DFT results

formula; system; method; remark; result
thermal ALD of Ni2Si on Ni-terminated δ-Ni2Si(100) (axes b < a < c) from Ni(iPr-amd)2, then SiH3N(CH3)2; doses: 10 Pa for 2 s then 100 Pa for 10 s, with 5 s purges, iPr-amd: N,N'-diisopropylacetamidinate; a mean-field microkinetic model on RPBE//rev-vdW-DF2 (worse than guessing on published processes); "this model missed its lab check; growth from the precursor alone may be false; the model has no sink for the precursor's carbon, so any that stays limits growth; saturation is unsure, as dense layers rebuild the surface; no growth of Ni2Si; that may be false, as this functional puts deposition too far uphill"; "net Ni atom uptake per ALD cycle at 100 °C 0.00 atoms/nm²; net Si atom uptake per ALD cycle at 100 °C 0.00 atoms/nm²; net Ni atom uptake per ALD cycle at 200 °C 0.00 atoms/nm²; net Si atom uptake per ALD cycle at 200 °C 0.00 atoms/nm²; net Ni atom uptake per ALD cycle at 300 °C 0.00 atoms/nm²; net Si atom uptake per ALD cycle at 300 °C 0.00 atoms/nm²"
thermal-mode ALD of NiSi2, step 1 NiCl2, step 2 Si2Cl6, step 3 H2, on the Si-terminated NiSi2(111) growth surface; doses: 10 Pa for 2 s then 100 Pa for 10 s then 100 Pa for 10 s, with 5 s purges; a mean-field microkinetic model on optB88-vdW//rev-vdW-DF2 (worse than guessing on published processes); "this model missed its lab check; growth from the precursor alone may be false; some by-products' volatility is assumed; saturation is unsure, as dense layers rebuild the surface; no growth of NiSi2; that may be false, as this functional puts deposition too far uphill"; "net Ni atom uptake per ALD cycle at 100 °C 0.00 atoms/nm²; net Si atom uptake per ALD cycle at 100 °C 0.00 atoms/nm²"
thermal ALD of NiSi on Ni/Si-terminated NiSi(111) from Ni(dmap)2, then Si2Cl6, then H2; doses: 10 Pa for 2 s then 100 Pa for 10 s then 100 Pa for 10 s, with 5 s purges, dmap: 1-dimethylamino-2-propoxide; a mean-field microkinetic model on r2SCAN+rVV10//rev-vdW-DF2 (worse than guessing on published processes); "this model missed its lab check; the precursor already loosens a ligand as it lands; the model has no sink for the precursor's carbon, so any that stays limits growth; saturation is unsure, as dense layers rebuild the surface; self-limited growth, off the film's composition; not yet steady"; "net Ni atom uptake per ALD cycle at 400 °C 0.45 atoms/nm²; net Si atom uptake per ALD cycle at 400 °C 0.00 atoms/nm²"